First-principles data

Compound, Space group, System, Theory, Compression modulus [GPa]
Ba1 H1 I1 Se1, P6_3mc, lattice fixed to that of BaHSI, r²SCAN, 21
ZnAl3AsSe4, P1, -, PET-MAD-S 1.6+D3(BJ) (machine-learned potential), 47
S1 Se3 Sn6 Te2, P3m1, -, PET-OMAD-S (machine-learned potential), 49
BaW7O9, P4/mmm, -, PET-OMAD-S (machine-learned potential), 247
ordered In0.8Ga0.2As0.6P0.4, Imm2, -, MACE-MPA-0 (machine-learned potential), 71
Ag2 Ca2 Pb1 Sn3, Cm, at p = 0.5 GPa, SevenNet-l3i5 (machine-learned potential), 48
Al1 Co1 Fe6, P4/mmm, -, SevenNet-l3i5 (machine-learned potential), 218
ordered PtNiGe0.5Si0.5, P4mm, -, r²SCAN, 214
Lu3 Si7, Cmmm, -, r²SCAN, 91
MoSnPtTe6, Cm, -, MACE-MPA-0 (machine-learned potential), 32
Heusler Co2FeGe, Fm-3m, -, r²SCAN, 211
Ta3TiW2Pt2, I4mm, -, EAM (force field), 199